First-principles data

formula; symmetry; case; method; remark; result
Bi2AlGaO6; Cm; -; SevenNet-0 (machine-learned potential); doubtful: the cell and its end members may not have kept one structure; ΔH_mix relative to BiGaO3 (Cm) and BiAlO3 (Cm) 4.597 meV/atom
TaRhNiLi; I-4m2; on the lattice of TaRhNiCu; GGA-PBEsol; -; lowest q = 0 optical phonon frequency ν_opt (minus sign if imaginary) 151.7 cm^-1
ZrNbV2Ge2; P4mm, no. 99; -; PET-OMAD-S (machine-learned potential); -; "C11 183.9 GPa; C12 190.7 GPa; C13 93.28 GPa; C33 310.3 GPa; C44 78.14 GPa"
Cu5AuGa2; I4/mmm, no. 139; -; RPA@r2SCAN; doubtful: the cell and its end members may not have kept one structure; ΔH_mix relative to Cu3Ga (Pm-3m) and Au3Ga (Pm-3m) 19.43 meV/atom
Ba2CoAgC; P4/mmm, no. 123; -; GGA-PBEsol; -; V/N 23.9 A^3/atom
ZrSi2CGe2; Imm2, no. 44; -; r²SCAN; doubtful; density of states N(E) averaged over approximately EF ± 0.2 eV 0.339 states/eV per atom
CuSc3N2S2; P-4m2, no. 115; same cell size and shape as CuIn3N2S2; r²SCAN; -; "mean NN distance 2.231 Å; average nearest-neighbor distance at the 4-coordinate Sc site 2.267 Å"
AlInGa2O4F4; Amm2, no. 38; -; vdW-DF2; -; effective mass of electrons 0.29 m_0